First-principles data

Compound	Space group	Case	Theory	Remark	Surface energy per unit area [J/m2]
ScFeCo	Imma	(0 1 1) facet	DFT-r2SCAN	-	2.17
NaBaTiTaO$_6$	F$\bar{4}$3m	(2 1 1) facet	DFT-r2SCAN	-	1.08
Pd$_2$Pt$_3$Al$_2$	Ibam	(1 1 0) facet	DFT-r2SCAN	-	1.62
FePt$_2$Zn	I4/mmm	(1 1 1) facet	DFT-r2SCAN	-	1.94
Sr$_{13}$Ca$_{27}$Al$_2$P$_{28}$	P3	(10$\bar{1}$1) facet	DFT-r2SCAN	perhaps lowered by a distortion	0.72
WIrPt2	I-4m2	(001) surface	DFT-r2SCAN	-	2.26
Nd$_5$NiBi$_2$	Pbam	(1 0 0) facet	DFT-r2SCAN	-	0.76
cubic double perovskite Ba$_2$MgWO$_6$	-	(1 0 0) facet	DFT-r2SCAN	-	1.29
ZrTaOs2	Fm-3m	(110) surface	r²SCAN+rVV10	-	2.24
ZrCu$_4$Cd	F$\bar{4}$3m	(1 1 1) facet	DFT-r2SCAN	-	1.76
Na$_3$PtO$_4$	P2/c	(0 1 1) facet	DFT-r2SCAN	-	0.93
Sc$_3$PtIn$_2$	P$\bar{3}$m1	(11$\bar{2}$0) facet	DFT-r2SCAN	-	0.90
MnFe$_4$Si$_3$	Im$\bar{3}$m	(1 1 0) facet	DFT-r2SCAN	-	2.14
Sr$_3$GeO	P6$_3$/mmc	(10$\bar{1}$0) facet	DFT-r2SCAN	-	0.77
orthorhombic PdSe2	Pbca	(001) surface	r²SCAN+rVV10	-	0.24
AgBi$_5$Nb$_4$O$_{18}$	Pmc2$_1$	(1 0 0) facet	DFT-r2SCAN	-	1.00
Nb12TlInSi4C6	P-6	(11-20) surface	DFT-r2SCAN	-	1.91
NbFeBeAl	F$\bar{4}$3m	(3 3 1) facet, nonmagnetic calculation	DFT-r2SCAN	may be polar	2.74
K$_2$NiSnSe$_4$	I4/mcm	(1 1 0) facet, nonmagnetic calculation	DFT-r2SCAN	-	0.23
ullmannite-type BiIrSe	-	(1 0 0) facet	DFT-r2SCAN	-	0.97
Fe$_2$MnAl	I4/mmm	(0 0 1) facet	DFT-r2SCAN	-	2.26
β-BaZn$_2$P$_2$	-	(1 0 3) facet	DFT-r2SCAN	-	0.53
beta1-PdZn	-	(2 1 1) facet	DFT-r2SCAN	-	1.58
Cs$_8$(N$_3$)$_7$(OH)	Pmm2	(0 1 1) facet	DFT-r2SCAN	-	0.14
Rb4NaVWO4F8	Cm	(010) surface	r²SCAN+rVV10	-	0.42
K$_2$Sr$_{14}$Ge$_3$Te$_9$	P2	(1 0 0) facet	r²SCAN+rVV10	perhaps lowered by a distortion	0.68
ferroelectric LiTaO$_3$	-	(11$\bar{2}$0) facet	DFT-r2SCAN	perhaps lowered by a distortion	1.44
Li$_4$Cu$_2$SbAsS$_8$	P$\bar{4}$	(1 0 0) facet	DFT-r2SCAN	-	0.51
Dy$_4$Cu$_6$S$_9$	P$\bar{3}$m1	(10$\bar{1}$1) facet	DFT-r2SCAN	-	0.50
Hf$_3$CoIrCuInSb$_2$	Pm	(2 1 $\bar{1}$) facet	DFT-r2SCAN	-	0.96
Ir$_2$B	P2$_1$/m	(1 0 2) facet	DFT-r2SCAN	-	2.53
Rb$_2$CrSe$_3$	C2/m	(0 0 1) facet	r²SCAN+rVV10	-	0.26